First-principles data

low-density non-crystalline InGaZnO4 (mass density 4.75 g/cm³), O atom (bonded to 2 In and 2 Zn; 3.31 Å from the defect) at interstitial H (charge +1; as a hydroxyl; nearest metals Zn at 2.4 Å, In at 2.5 Å, Zn at 2.8 Å, Zn at 2.9 Å and Ga at 3.2 Å) by r²SCAN (remark: not checked against measurements; a learned potential made the glass; includes a lasting rearrangement of the glass; without the cell's charged background, about 0.2 eV higher per unit of positive charge; with the core hole its sign may differ) → initial-state O 1s binding-energy shift (relative to its element's mean in the defect-free film) -0.14 eV, initial-state O 1s binding-energy shift (relative to the same atom without the defect) 0.01 eV
amorphous phase of In-Ga-Zn-O with 4:1:1 cation stoichiometry, O atom (bonded to 1 In, 2 Ga and 1 Zn; 3.03 Å from the defect) at an O vacancy (charge +2; the missing O was bonded to 1 In, 1 Ga and 2 Zn; nearest metals In at 2.3 Å, Zn at 2.4 Å, Zn at 2.5 Å, Ga at 3.1 Å and Zn at 3.2 Å) by r²SCAN (remark: not checked against measurements; a learned potential made the glass; includes a lasting rearrangement of the glass; without the cell's charged background, about 0.2 eV higher per unit of positive charge; with the core hole its sign may differ) → initial-state O 1s binding-energy shift (relative to its element's mean in the defect-free film) 0.53 eV, initial-state O 1s binding-energy shift (relative to the same atom without the defect) 0.16 eV
amorphous phase of In-Ga-Zn-O with 1:2:1 cation stoichiometry, O atom (bonded to 3 Ga; 2.74 Å from the defect) at an O vacancy holding one H (charge +1; as H on metal; the missing O was bonded to 3 Ga; nearest metals Ga at 1.9 Å, Ga at 2.3 Å, Ga at 2.3 Å, Zn at 2.5 Å and Ga at 3.4 Å) by r²SCAN (remark: not checked against measurements; a learned potential made the glass; without the cell's charged background, about 0.2 eV higher per unit of positive charge; with the core hole its sign may differ) → initial-state O 1s binding-energy shift (relative to its element's mean in the defect-free film) -0.05 eV, initial-state O 1s binding-energy shift (relative to the same atom without the defect) -0.02 eV
a-InZnO (In:Zn = 1:1), O atom (bonded to 2 In and 2 Zn; 3.02 Å from the defect) at an O vacancy holding one H (charge +1; as H on metal; the missing O was bonded to 3 In and 1 Zn; nearest metals In at 2.0 Å, In at 2.3 Å, In at 2.5 Å, Zn at 2.6 Å and Zn at 2.6 Å) by r²SCAN (remark: not checked against measurements; a learned potential made the glass; without the cell's charged background, about 0.2 eV higher per unit of positive charge; with the core hole its sign may differ) → initial-state O 1s binding-energy shift (relative to its element's mean in the defect-free film) 0.05 eV, initial-state O 1s binding-energy shift (relative to the same atom without the defect) 0.20 eV